Simulation summary

ordered InSbTe0.5Se2.5, sheet / r2SCAN meta-GGA (remark: doubtful: it includes the strain energy of another functional's geometry) / energy of mixing from InSbTe3 and InSbSe3 as such sheets 23.13 meV/atom
ordered InSbTe2.5Se0.5, sheet / DFT (PBEsol) / energy of mixing from InSbTe3 and InSbSe3 as such sheets 16.84 meV/atom